| Crystal | Space group | Theory | Result |
|---|---|---|---|
| VAu | Pmma | HSE06 hybrid DFT | electronic density of states near the Fermi level (within about 0.2 eV) 0.623 states/eV per atom; average Fermi velocity 3.720 10⁵ m/s |
| TaVGe | P-62m | MACE-MPA-0 (machine-learned potential) | E_f -0.4 eV per atom |